Computed values

1. WLiKF6 (C2/c): r2SCAN+U site-resolved magnetic moment (W) 0.93 Bohr magnetons
2. CaPdAuGa2 (I-4m2): DFT (r2SCAN) ΔEf -0.66 eV atom⁻¹
3. Rh5FeHf6 (Cmmm): DFT (r2SCAN) Hf 5d partial density of states at the Fermi level per eV per Hf atom 0.60, Fe 3d partial density of states at the Fermi level per eV per Fe atom 0.33, Rh 4d partial density of states at the Fermi level per eV per Rh atom 0.60
4. AgTaS3 (P21/m): r2SCAN+SOC spin splitting ΔEVB 0.00 meV, coefficient α of the SOC-induced valence-band spin splitting 0.00 eV Å, spin splitting ΔCB 0.00 meV, CB spin-splitting coefficient α 0.00 eV Å
5. PtLaBaTe3 (Cmcm): r2SCAN+rVV10 average Bader volume per Ba atom 28.0 Å^3, average Bader volume per La atom 22.4 Å^3, average Bader volume per Pt atom 26.7 Å^3, average Bader volume per Te atom 39.1 Å^3
6. RuZrB4 (Pbam): DFT (r2SCAN) DOS at the Fermi level 0.24 per eV per atom
7. Bi3RbO4Cl2 (Amm2): DFT (r2SCAN) EFG tensor eigenvalue Vzz for Rb -2.63 ×10²¹ V/m², quadrupole asymmetry parameter for rubidium 0.92, Rb quadrupolar coupling magnitude 8.48 MHz, maximum rubidium nuclear quadrupole resonance (NQR) frequency 4.80 MHz, EFG tensor eigenvalue Vzz for O -7.74 ×10²¹ V/m², quadrupole asymmetry parameter for oxygen 0.13
8. Co3Cu2O8 (P-1): r2SCAN+U elastic stiffness C44 102 GPa, elastic stiffness C55 125 GPa, elastic stiffness C66 112 GPa, elastic stiffness C14 -4.6 GPa, elastic stiffness C15 0.7 GPa, elastic stiffness C16 8.8 GPa